DFT results

With r2SCAN, we obtain for hexagonal U<sub>3</sub>Rh<sub>2</sub>CuZn<sub>3</sub> (P-62m, hexagonal) (remark: the magnetic order is undecided) a highest magnetic moment on any atom of 2.17 μ_B, a saturation magnetisation μ_0M_s of 0.52 T, an absolute value of the spin polarization at E<sub>F</sub> of 37 % and an energy of the lowest non-ferromagnetic order relative to the ferromagnetic state of 1.7 meV per magnetic atom.
Calculations on NaCl-type CuBr with rev-vdW-DF2 yield a formation energy of -0.12 eV atom⁻¹. As measured, CuBr (F-43m) has a formation enthalpy of -104.6 kJ/mol (298 K).
Calculations on trigonal MnSiF<sub>6</sub> (P-31c, trigonal) with r2SCAN+U (remark: the magnetic order is undecided) yield a net magnetization of 0.00 Bohr magnetons per atom.
With r2SCAN+rVV10, we obtain for tetragonal CsMnCrTe<sub>2</sub> (I-4m2, tetragonal) a density of 5.34 g/cm³, an energy relative to the most stable decomposition products of 11 meV per atom and an E<sub>coh</sub> of 3.38 eV atom⁻¹.
Calculations on monoclinic Co<sub>3</sub>Ni<sub>2</sub>Zn (C2/m, monoclinic) (double counting: fixed, kelvin: 600) with PBEsol+DMFT at 600 K with a fixed double counting, paramagnetic yield a paramagnetic DMFT band gap of 0.0 eV, a mass renormalisation factor within DMFT of 2.3, a DMFT Sommerfeld coefficient per mole of formula units of 78.9 mJ/(mol K²), a maximum persistent local moment μ<sub>loc</sub> (one Cartesian component, paramagnetic DMFT) of 0.8 μ_B and a largest instantaneous local magnetic moment along one axis from DMFT of 1.60 μ_B.
Calculations on CoP2O7 (P21) (element: Li) with r2SCAN+U yield a mean binding energy of lithium in the interstices of 5.65 eV atom⁻¹, a mean lithium intercalation potential of 5.65 V, a volume increase of the Li-filled structure relative to the unfilled host of 10.4 %, an energy above the convex hull of competing phases when fully loaded with lithium of 6 meV per atom and a mean potential for lithium intercalation of 5.65 V.
Calculations on tetragonal EuPaCo<sub>2</sub>H<sub>6</sub> (P4/mmm, tetragonal) with r2SCAN yield a density of 9.06 g/cm³, an E<sub>coh</sub> of 3.52 eV atom⁻¹ and a density of states at the Fermi level of 0.54 per eV per atom.
Calculations on orthorhombic CsZnFeF<sub>6</sub> (Imma, orthorhombic) with r2SCAN+U yield a highest magnetic moment on any atom of 4.07 μ_B, a saturation magnetisation μ_0M_s of 0.00 T and an energy of the lowest non-ferromagnetic order relative to the ferromagnetic state of -35 meV per magnetic atom.
With PBE, we obtain for CsMn3Te4 (P2) a highest magnetic moment on any atom of 3.69 μ_B, a saturation magnetisation μ_0M_s of 0.15 T, an absolute value of the spin polarization at E<sub>F</sub> of 100 % and an energy of the lowest non-ferromagnetic order relative to the ferromagnetic state of -292 meV per magnetic atom.
Calculations on Li2V5O12 (P1) with r2SCAN+U yield a calculated electronic band gap of 0.72 eV.
With LDA against the same mixture, we obtain for rhombohedral LaYO<sub>3</sub> (R3c, rhombohedral) (compare: mixture) an E(compound) − E(competing-phase mixture) in DFT-LDA of 39 meV per atom.
With r2SCAN, we obtain for rhombohedral LaAcNi<sub>2</sub>O<sub>6</sub> (R32, rhombohedral) a formation energy of -2.48 eV atom⁻¹.